## HfSiO4 in I41/amd, F on O's site next to Y on Hf's site, in its lowest form at each charge
hybrid DFT (HSE06) results
remark: the supercell may bias an open shell's anisotropy; not checked against measurements
defect level E(+1/0) − Ev, hydrostatic strain with ΔV/V₀ = -1.5%: 0.007 eV
defect level E(+1/0) − Ev, hydrostatic strain with ΔV/V₀ = +1.5%: 0.058 eV
CTL (+1/0) referenced to the valence band edge, +2% in-plane biaxial strain on (001): 0.111 eV
CTL (+1/0) from the valence band edge at -1% strain, [100] uniaxial loading, most favourable orientation: 0.034 eV
CTL (+1/0) from the valence band edge at +1% strain, [100] uniaxial loading, most favourable orientation: 0.076 eV

## β-gallium oxide, Hf-for-Ga substitution next to a Mg-for-Ga substitution, most stable geometry for each charge state
hybrid DFT (HSE06) results
remark: the supercell may bias an open shell's anisotropy; not checked against measurements
defect level E(+1/0) − Ev, hydrostatic strain with ΔV/V₀ = -1.5%: 0.472 eV
defect level E(+1/0) − Ev, hydrostatic strain with ΔV/V₀ = +1.5%: 0.512 eV
CTL (+1/0) referenced to the valence band edge, -2% in-plane biaxial strain on (001): 0.463 eV
CTL (+1/0) referenced to the valence band edge, +2% in-plane biaxial strain on (001): 0.416 eV
defect level E(+1/0) − Ev, uniaxially stressed along [100] to -1% strain: 0.493 eV
defect level E(+1/0) − Ev, uniaxially stressed along [100] to +1% strain: 0.488 eV